1. H₁₂Si₁₀₈ model of a-Si:H with 10% H, reaction Si-H + NH3 → Si-NH2 + H2 of one molecule with one Si-H bond, one 1.5 Å target bond screened for a low TS, attacked Si coordinated by H (1.50 Å), Si (2.35 Å), Si (2.36 Å) and Si (2.38 Å), leaving H coordinated by 1 Si: r2SCAN+rVV10 (remark: this method missed its lab check on reaction energies; a learned potential made the glass; some cells of the glass have a lower form) Gibbs free energy of reaction at 25 °C with the byproduct released to the gas phase and each gas at 1 bar -0.44 eV, Gibbs free energy of reaction at 400 °C with the byproduct released to the gas phase and each gas at 1 bar -0.35 eV, Gibbs free energy of reaction at 900 °C with the byproduct released to the gas phase and each gas at 1 bar -0.28 eV
2. amorphous TeO2, reaction Te-O + NH3 → Te-NH2 + H-O of one molecule with one Te-O bond, at one 1.99 Å bond picked as typical, with the attacked Te bonded to 4 O, and the leaving O to 2 Te at an angle of 123° to the bond: r2SCAN+rVV10 (remark: this method missed its lab check on reaction energies; a learned potential made the glass; other bonds change too; the attacked bond doesn't fully break) G(products) − G(reactants) at 25 °C with each gas at 1 bar 1.27 eV, G(products) − G(reactants) at 400 °C with each gas at 1 bar 1.93 eV, G(products) − G(reactants) at 900 °C with each gas at 1 bar 2.78 eV
3. amorphous SiO2 of ordinary density, built by bond switching, reaction Si-O + HBr → Si-Br + H-O of one molecule with one Si-O bond, at one 1.64 Å bond picked for a low transition state, with the attacked Si bonded to 4 O, and the leaving O to 2 Si at an angle of 113° to the bond: r2SCAN+rVV10 (remark: this method missed its lab check on reaction energies; the glass is a bond-switching model) G(products) − G(reactants) at 25 °C with each gas at 1 bar 1.06 eV, G(products) − G(reactants) at 400 °C with each gas at 1 bar 1.61 eV, G(products) − G(reactants) at 900 °C with each gas at 1 bar 2.31 eV
4. amorphous WO₃ network, reaction W-O + H2O → W-OH + H-O of one molecule with one W-O bond, one bond selected for low ETS, r = 1.76 Å, CN(attacked W) = 5 O, CN(leaving O) = 2 W, θ(W–O–W) = 126°: r2SCAN+rVV10 (remark: this method missed its lab check on reaction energies; a learned potential made the glass; other bonds change too; its cells are open ones, with large voids; the search is unsure in glasses with a metal) G(products) − G(reactants) at 25 °C with each gas at 1 bar -0.64 eV, G(products) − G(reactants) at 400 °C with each gas at 1 bar -0.02 eV, G(products) − G(reactants) at 900 °C with each gas at 1 bar 0.76 eV
5. amorphous Zr₂Al₂O₇ network, reaction Al-O + HCl → Al-Cl + H-O of one molecule with one Al-O bond, one typical scissile bond of 2.08 Å, first coordination shell of the attacked Al: 5 O, of the leaving O: 2 Al, 2 Zr at 91°, 94° and 109° from the bond: r2SCAN+rVV10 (remark: this method missed its lab check on reaction energies; a learned potential made the glass; other bonds change too; the search is unsure in glasses with a metal; the molecule falls apart with no barrier) G(products) − G(reactants) at 25 °C with each gas at 1 bar 2.46 eV, G(products) − G(reactants) at 400 °C with each gas at 1 bar 3.08 eV, G(products) − G(reactants) at 900 °C with each gas at 1 bar 3.90 eV
6. amorphous Hf2Si2O5N2, reaction Si-O + HCl → Si-Cl + H-O of one molecule with one Si-O bond, at one 1.58 Å bond picked for a low transition state, with the attacked Si bonded to 4 O, and the leaving O to 1 Si and 1 Hf at an angle of 139° to the bond: r2SCAN+rVV10 (remark: this method missed its lab check on reaction energies; a learned potential made the glass; other bonds change too; the search is unsure in glasses with a metal; the molecule splits at another bond first; the attacked bond doesn't fully break) G(products) − G(reactants) at 25 °C with each gas at 1 bar 1.08 eV, G(products) − G(reactants) at 400 °C with each gas at 1 bar 1.67 eV, G(products) − G(reactants) at 900 °C with each gas at 1 bar 2.44 eV
7. amorphous InGaZnO4, reaction Zn-O + H2 → Zn-H + H-O of one molecule with one Zn-O bond, at one 1.99 Å bond picked for a low product, with the attacked Zn bonded to 4 O, and the leaving O to 1 Ga, 1 Zn and 1 In at angles of 100° and 116° to the bond: r2SCAN+rVV10 (remark: this method missed its lab check on reaction energies; a learned potential made the glass; other bonds change too; the search is unsure in glasses with a metal; reducing the cations instead may be far more favourable; includes a lasting rearrangement of the glass) G(products) − G(reactants) at 25 °C with each gas at 1 bar 0.18 eV, G(products) − G(reactants) at 400 °C with each gas at 1 bar 0.65 eV, G(products) − G(reactants) at 900 °C with each gas at 1 bar 1.28 eV
8. Si₃₂C₁₆O₄₈H₃₂ supercell representing OSG (SiCOH) with one CH₂ bridge per three oxygen bridges, reaction Si-O + CH3OH → Si-OCH3 + H-O of one molecule with one Si-O bond, one bond selected for low ETS, r = 1.64 Å, θ(Si–O–Si) = 131°, nearest neighbors of attacked Si: 3 O and 1 C, of leaving O: 2 Si: r2SCAN+rVV10 (remark: this method missed its lab check on reaction energies; the glass is a bond-switching model) G(products) − G(reactants) at 25 °C with each gas at 1 bar 0.90 eV, G(products) − G(reactants) at 400 °C with each gas at 1 bar 1.61 eV, G(products) − G(reactants) at 900 °C with each gas at 1 bar 2.51 eV
9. amorphous In₂O₃ network, reaction In-O + CH3OH → In-OCH3 + H-O of one molecule with one In-O bond, single representative site, r(In–O) = 2.16 Å, 6 O on the attacked In, 4 In on the leaving O, angles to the bond 100°/110°/127°: r2SCAN+rVV10 (remark: this method missed its lab check on reaction energies; a learned potential made the glass; other bonds change too; the search is unsure in glasses with a metal; the molecule falls apart with no barrier; includes a lasting rearrangement of the glass) G(products) − G(reactants) at 25 °C with each gas at 1 bar 3.76 eV, G(products) − G(reactants) at 400 °C with each gas at 1 bar 4.57 eV, G(products) − G(reactants) at 900 °C with each gas at 1 bar 5.61 eV
10. amorphous HfSiO₄ network, reaction Si-O + HBr → Si-Br + H-O of one molecule with one Si-O bond, one reaction site chosen for a low transition state: 1.61 Å bond, attacked Si 4-fold coordinated by O, leaving O linked to 1 Si and 1 Hf at 109° from the bond: r2SCAN+rVV10 (remark: this method missed its lab check on reaction energies; a learned potential made the glass; other bonds change too; the search is unsure in glasses with a metal; the attacked bond doesn't fully break) G(products) − G(reactants) at 25 °C with each gas at 1 bar 0.75 eV, G(products) − G(reactants) at 400 °C with each gas at 1 bar 1.34 eV, G(products) − G(reactants) at 900 °C with each gas at 1 bar 2.10 eV
11. amorphous LaAlO₃ network, reaction Al-O + HF → Al-F + H-O of one molecule with one Al-O bond, one typical scissile bond of 1.77 Å, first coordination shell of the attacked Al: 4 O, of the leaving O: 1 Al, 3 La at 98°, 101° and 139° from the bond: r2SCAN+rVV10 (remark: this method missed its lab check on reaction energies; a learned potential made the glass; other bonds change too; the search is unsure in glasses with a metal; the molecule falls apart with no barrier; the attacked bond doesn't fully break; includes a lasting rearrangement of the glass) G(products) − G(reactants) at 25 °C with each gas at 1 bar 0.25 eV, G(products) − G(reactants) at 400 °C with each gas at 1 bar 0.84 eV, G(products) − G(reactants) at 900 °C with each gas at 1 bar 1.60 eV
12. amorphous organosilicate dielectric (SiCOH) averaging 0.33 methyl groups per silicon atom (simulated as Si₃₀C₁₀O₅₅H₃₀), reaction Si-CH3 + H2S → Si-SH + CH4 of one molecule with one Si-CH3 bond, at one 1.84 Å Si–C linkage selected for a low-energy final state, target Si bonded to 3 O and 1 C, leaving C to 3 H and 1 Si, with Si–C–X angles of 110°, 111° and 112°: r2SCAN+rVV10 (remark: this method missed its lab check on reaction energies; the glass is a bond-switching model) Gibbs free energy of reaction at 25 °C with the byproduct released to the gas phase and each gas at 1 bar -0.57 eV, Gibbs free energy of reaction at 400 °C with the byproduct released to the gas phase and each gas at 1 bar -0.51 eV, Gibbs free energy of reaction at 900 °C with the byproduct released to the gas phase and each gas at 1 bar -0.42 eV
13. amorphous GeSe, reaction Ge-Se + H2 → Ge-H + H-Se of one molecule with one Ge-Se bond, at one 2.4 Å bond picked as typical, with the attacked Ge bonded to 2 Se and 2 Ge, and the leaving Se to 2 Ge at an angle of 96° to the bond: r2SCAN+rVV10 (remark: this method missed its lab check on reaction energies; a learned potential made the glass) G(products) − G(reactants) at 25 °C with each gas at 1 bar 1.49 eV, G(products) − G(reactants) at 400 °C with each gas at 1 bar 1.94 eV, G(products) − G(reactants) at 900 °C with each gas at 1 bar 2.53 eV
14. B- and P-doped silica glass with B:P:Si = 3:2:14 (simulated as Si₂₈B₆P₄O₇₅), reaction B-O + H2S → B-SH + H-O of one molecule with one B-O bond, one reaction site chosen for a low transition state: 1.37 Å bond, attacked B 3-fold coordinated by O, leaving O linked to 1 B and 1 Si at 118° from the bond: r2SCAN+rVV10 (remark: this method missed its lab check on reaction energies; the glass is a bond-switching model; the attacked bond doesn't fully break) G(products) − G(reactants) at 25 °C with each gas at 1 bar 1.34 eV, G(products) − G(reactants) at 400 °C with each gas at 1 bar 1.96 eV, G(products) − G(reactants) at 900 °C with each gas at 1 bar 2.73 eV
15. amorphous SnO₂ network, reaction Sn-O + HBr → Sn-Br + H-O of one molecule with one Sn-O bond, single 2.04 Å bond picked for low TS energy, attacked Sn 6-fold coordinated by O, leaving O 3-fold coordinated by Sn with its other bonds at 100° and 121° to this one: r2SCAN+rVV10 (remark: this method missed its lab check on reaction energies; a learned potential made the glass; other bonds change too; the search is unsure in glasses with a metal; the molecule splits at another bond first; the attacked bond doesn't fully break) G(products) − G(reactants) at 25 °C with each gas at 1 bar 1.06 eV, G(products) − G(reactants) at 400 °C with each gas at 1 bar 1.69 eV, G(products) − G(reactants) at 900 °C with each gas at 1 bar 2.51 eV
16. amorphous As₂Se₃ network, reaction Se-Se + H2O → Se-OH + H-Se of one molecule with one Se-Se bond, single Se–Se bond (2.36 Å) chosen for a low TS energy, attacked Se with 1 Se and 1 As neighbours, leaving Se with 1 Se and 1 As neighbours at an angle of 99° to the bond: r2SCAN+rVV10 (remark: this method missed its lab check on reaction energies; a learned potential made the glass) G(products) − G(reactants) at 25 °C with each gas at 1 bar 1.42 eV, G(products) − G(reactants) at 400 °C with each gas at 1 bar 1.96 eV, G(products) − G(reactants) at 900 °C with each gas at 1 bar 2.62 eV
17. amorphous Ta₃N₅ network, reaction Ta-N + HCl → Ta-Cl + H-N of one molecule with one Ta-N bond, single 1.92 Å bond picked for low TS energy, attacked Ta 5-fold coordinated by N, leaving N 3-fold coordinated by Ta with its other bonds at 104° and 141° to this one: r2SCAN+rVV10 (remark: this method missed its lab check on reaction energies; a learned potential made the glass; other bonds change too; the search is unsure in glasses with a metal; the molecule falls apart with no barrier; the attacked bond doesn't fully break) G(products) − G(reactants) at 25 °C with each gas at 1 bar 0.70 eV, G(products) − G(reactants) at 400 °C with each gas at 1 bar 1.31 eV, G(products) − G(reactants) at 900 °C with each gas at 1 bar 2.10 eV